DFT results

Task: estimate the DD-PBE0 on HSE06 geometries result for the (Ge(Si)–C(O)) defect complex in alpha-quartz SiO2 (charge 0, spin 1, about C1 symmetry, nucleus: O with 2 Si at 1.61 to 1.62 Å, 2.75 Å from the atom with the most spin).
Answer: isotropic ¹⁷O hyperfine coupling a -12.2 MHz, axial ¹⁷O hyperfine coupling b (A∥ = a + 2b) -2.03 MHz, quadrupole coupling eQVzz/h of ¹⁷O -5.23 MHz and net spin on the atom (in its Voronoi cell) 0.030 electrons